Simulation summary

Crystal  Space group  Case  Theory  Remark  Electron effective mass m* [m_e]  experiment
tetragonal Al4P3As  I-42m  under biaxial strain of +1% in the (001) plane  LDA  doubtful  0.30  -
rhombohedral zinc metastannate  R3c  -3.6% (0001) biaxial strain, out-of-plane dimension fixed  PBE  -  0.21  -
BiSb5Te9  -  sheet, uniaxial strain of +2% in the sheet plane, transverse to the shortest primitive vector  PBE  -  0.10  -
orthorhombic tin monosulfide  Pnma  -  rVV10  -  0.22  electron mass = 0.45 m_e (density-of-states, approximate)
cubic thallium hexachlorostannate  Fm-3m  -  r2SCAN  -  0.48  -
AlB3N4  Imm2  at 4.5 GPa  GFN1-xTB (tight binding)  -  0.63  -
Sr2CrN3  P-1  at 6 GPa  MS2  -  1.06  -
monoclinic HgCd2F6  C2/m  -  GLLB-SC  -  0.49  -
trigonal Ga2TeSe  P3m1  -  r2SCAN+D3(BJ)  -  0.14  -
tetragonal Ga2LiNaTe4  P-42c  -  PBEsol  doubtful  0.36  -
InGa3Se4  P3m1  -  LDA  -  0.07  -
HfSnS4  P3m1  -1% biaxial strain in the (0001) plane  PBE+D3(BJ)  -  0.52  -
hexagonal indium monosulfide  P-6m2  constrained to the InSe lattice  PBE+D3(BJ)  -  0.13  unstrained InS (orthorhombic, Pnnm): electron mass = 0.4 m_e
BiGaO3  I4/mcm  -  PBEsol  -  0.24  -
hexagonal MoSSe  P-6m2  under biaxial strain of +1% in the (0001) plane  GFN1-xTB (tight binding)  doubtful: it relaxed to a cell whose proportions differ from the given one's by over 8%  0.80  -
trigonal SnTiSi2O8  P3  at a pressure of 4 GPa  r2SCAN  -  1.62  -